Simulation summary

Cl2 Cs1 S1 Y1 in P4/mmm, No. 123 by HSE → theoretical band gap 3.32 eV
La5Pb3C in P63/mcm by r²SCAN → volume 31.2 Å³ per atom
As2 Cl9 Rb3 in P-3m1, No. 164 by HSE → theoretical least direct gap 3.06 eV
Nb1 Zn3 Zr4 in Im-3m, No. 229 by GGA-PBEsol → mean linear thermal expansion at 300 K in the full quasi-harmonic approximation by PBEsol 10.1 10⁻⁶/K, share of the other modes' expansion at 300 K that stiffening modes cancel, by PBEsol 0.0 %
nickel(IV) fluoride (NiF4) in I41md, No. 109, temperature: 300 by Boltzmann equation in PET-MAD (on a structure that the potential relaxed and DFT didn't) → mean lattice thermal conductivity at 300 K by the Boltzmann equation in a learned potential 9.80 W/(m K), lattice thermal conductivity in its best direction at 300 K by the Boltzmann equation in a learned potential 11.10 W/(m K), lattice thermal conductivity in its worst direction at 300 K by the Boltzmann equation in a learned potential 7.30 W/(m K), ratio of the best direction's lattice thermal conductivity to the worst's at 300 K by the Boltzmann equation in a learned potential 1.52, mean lattice thermal conductivity with one isotope of each element at 300 K by the Boltzmann equation in a learned potential 9.80 W/(m K), mean width of the phonons, as a share of their frequency, at 300 K by the Boltzmann equation in a learned potential 1.5 %
Cd1 P1 S2 Se1 in C2/m, No. 12 by rev-vdW-DF2 → formation energy -0.38 eV per atom
F6 Ga1 K1 Tl2 in Fm-3m, No. 225 by r²SCAN → volume 16.9 Å³ per atom
As1 Ba2 Br1 in R-3m, No. 166 by r2SCAN+rVV10 → electron effective mass 0.45 electron masses
PbMn2O6 in P-31m by r2SCAN+rVV10 → theoretical least direct gap 1.26 eV
Nb4 Te4 V1 in I4/m, No. 87 by r²SCAN → root-mean-square Fermi velocity 1.95 10⁵ m/s
As2 Ba2 Zn1 in Ibam, No. 72 by HSE → theoretical least direct gap 1.36 eV, density 5.29 g/cm³, energy above competing phases -68 meV/atom
Al2 Ba1 Te4 in P4/nbm, No. 125 by r2SCAN+rVV10 → change of the mean refractive index with pressure 47.78 10⁻³ per GPa, largest stress-optic coefficient 30.26 per TPa, largest acousto-optic figure of merit for longitudinal sound 77.96 10⁻¹⁵ s³/kg, largest Brillouin figure n⁷p²/ρv 1612 10⁻⁹ m² s/kg
F1 Sb1 Se1 Sr1 in P21/m, No. 11 by r²SCAN → plasmonic quality −ε1/ε2 at 633 nm 0.35, reflectance at 633 nm 51 %, transmittance of daylight through a film 10 nm thick 75 %
nitronium nitrate (N2O5) in P63/mmc, gap: G0W0 by the Bethe-Salpeter equation (on r2SCAN's bands) → binding energy of the lowest singlet exciton by the Bethe-Salpeter equation 1.638 eV, height of the first bright exciton above the lowest singlet 115 meV, separation of the lowest singlet from the first that isn't dark 18 meV, total oscillator strength of the first bright exciton 0.15 per nm³, best-polarised oscillator strength of the first bright exciton 0.2 per nm³, height of the lowest singlet exciton above the lowest triplet 348.1 meV
CaZrN2 in R-3m by r2SCAN, with polar phonons by Feynman's polaron → mass of the electrons' large polaron 0.360 mₑ
Ba2GeBr in Pnma by r2SCAN+rVV10 → largest atomic moment 0.13 μB, magnetisation 0.06 T, size of the spin polarisation at Fermi level 32 %
Cu1 Mg3 Na3 Pb2 in P-62m, No. 189 by r²SCAN → density 4.73 g/cm³, energy above competing phases 151 meV/atom, cohesive energy 2.06 eV/atom, states at Fermi level 0.43 per eV per atom
sulvanite-type copper tantalum sulfide by the Bethe-Salpeter equation (on r2SCAN's bands) → binding energy of the lowest singlet exciton by the Bethe-Salpeter equation 0.450 eV, height of the first bright exciton above the lowest singlet 54 meV, separation of the lowest singlet from the first that isn't dark 54 meV, height of the lowest singlet exciton above the lowest triplet 196.3 meV
Cl2 Hf1 K4 Te3 in C2/m, No. 12 by r2SCAN+rVV10 → static dielectric constant 10.6
ScCuSi in P63mc by r²SCAN → density 4.83 g/cm³, energy above competing phases -55 meV/atom, cohesive energy 4.89 eV/atom, states at Fermi level 0.12 per eV per atom; vs experimental value: ScCuSi (TiNiSi type, Pnma): density = 4.81 g/cm³ (X-ray density, X-ray diffraction)
Ca1 N4 Ti3 in R-3m, No. 166 by r²SCAN → logarithmic mean energy of the phonons that couple in r2SCAN 28.2 meV, London penetration depth without defects in r2SCAN 66 nm, coherence length without defects in r2SCAN 81 nm, spread of the superconducting gap over the Fermi surface in r2SCAN 67 %, product of λ and the phonons' mean square energy in r2SCAN 895 meV²
CsK4LiSb2 in P63/mmc by r2SCAN+rVV10 with independent particles and HSE06's gap, at long wavelengths → long-wave birefringence by independent particles 0.135, long-wave refractive index by independent particles 2.44
Hf1 O4 Pb2 in P21/c, No. 14 by r²SCAN → electron effective mass 0.82 electron masses
arsenic monoxide (AsO) in P21/c, No. 14 by r²SCAN → volume 17.3 Å³ per atom
Al2 Ra3 Sn2 in Immm, No. 71 by r²SCAN → phonon-limited resistivity at 300 K along the best direction 51.90 μΩ cm
Bi2 Sn1 Sr1 in P4/mmm, No. 123 by r2SCAN+rVV10 → theoretical band gap 0.00 eV
strontium hydride fluoride (SrHF) in F-43m, No. 216 by HSE → theoretical band gap 5.87 eV
La3TlN in Pm-3m by r²SCAN → phonon-limited resistivity at 300 K 42.0 μΩ cm
Sc2 Se4 Sn1 in Pnma, No. 62 by r2SCAN+rVV10 (remark: without LO-TO splitting) → highest zone-center phonon 292 cm⁻¹
Br1 Cl1 Cs2 F2 in I4mm, No. 107 by at 0 K, r2SCAN → largest clamped Pockels coefficient r 19.41 pm/V, largest clamped n³r 122.5 pm/V, clamped n³r over the permittivity along the field in the best direction 9.93 pm/V
Au1 Sc2 in Pnma, No. 62 by r²SCAN → volume 21.3 Å³ per atom
Ca1 O6 Sr1 Ti2 in Cmcm, No. 63 by r²SCAN → formation energy -3.44 eV per atom